[SCAN+rVV10] rutile molybdenum dioxide (110) surface, d_slab = 13.9 Å: E_vac − E_F = 5.71 eV [expt.: MoO2 (P21/c): work function = 5.9 eV (photoemission spectroscopy)]
[PBEsol] Au2SnBi, (001)-oriented slab, ~8 Å thick ({10-10} of the parent hexagonal lattice): E_vac − E_F = 4.37 eV
[PBEsol] Sc2ZrN2 (11-20) surface (space group R-3m, #166), d_slab = 6.4 Å: E_vac − E_F = 3.04 eV
[r2SCAN] PtCu5 (001) surface (space group P2/m, #10), d_slab = 6.2 Å (remark: doubtful): E_vac − E_F = 4.87 eV
[PBEsol] TiVO4 (010) surface (space group Imm2, #44), d_slab = 9.4 Å: E_vac − E_F = 4.47 eV
[WC] NbRuP (space group Pnma), (010) surface, 5.6 Å film: E_vac − E_F = 4.18 eV
[PBEsol] Zr2BN (space group Cmcm), (001) surface, 8.0 Å film: E_vac − E_F = 3.26 eV
[PBEsol] LaIrGe2 (001) surface (space group Cmcm, #63), d_slab = 8.7 Å: E_vac − E_F = 4.05 eV